{"compound": "Nb2VCN2", "space_group": "P-6m2, no. 187", "method": "r²SCAN", "minimum optical phonon frequency ω_min at the Γ point (imaginary modes negative) [cm-1]": 158.8}
{"compound": "AlInSb2", "space_group": "P3m1, no. 156", "method": "PW91", "me* [mₑ]": 0.04}
{"compound": "GeSi3", "space_group": "P-4m2, no. 115", "system": "-0.8% (001) biaxial strain", "method": "GGA-PBEsol", "transverse acoustic velocity vT in polycrystalline form [km s⁻¹]": 4.327, "elastic Debye temperature θD [K]": 522.3}
{"compound": "GaYN2", "space_group": "P-4m2, no. 115", "system": "at 7.5 GPa", "method": "optB88-vdW", "average volume per atom [Å³ per atom]": 14}
{"compound": "AgCu2In", "space_group": "P-6m2", "method": "GGA-PBEsol", "E_f [eV per atom]": 0.2}
{"compound": "Sb2GaP2As", "space_group": "I-4m2, no. 119", "method": "GGA-PBEsol", "ρ_calc [g/cc]": 4.880, "mean NN distance [angstrom]": 2.518, "lattice constant a [angstrom]": 3.847, "c lattice constant [angstrom]": 20.69, "average distance from the Sb site to its 4 nearest neighbors [angstrom]": 2.712}
{"compound": "hcp Mg", "space_group": "P63/mmc", "experiment": "highest zone-centre phonon 7.23 THz (hcp, 290 K, Γ3+ mode, from force-constant fit to measured phonon data)", "method": "GGA-PBEsol", "remark": "without LO-TO splitting", "ω_max(Γ) [cm-1]": 251}
{"compound": "NiAs-type ScTe", "system": "uniaxial strain ∥ [0001]: -1.2%", "method": "GGA-PBEsol", "minimum optical phonon frequency ω_min at the Γ point (imaginary modes negative) [cm-1]": 121.4, "300 K lattice-scattering resistivity in the basal plane [μΩ cm]": 59.06, "c-axis resistivity due to electron-phonon scattering at 300 K [μΩ cm]": 33.90, "dimensionless electron–phonon coupling λel-ph": 0.365, "electron MFP at 300 K [nm]": 4.204}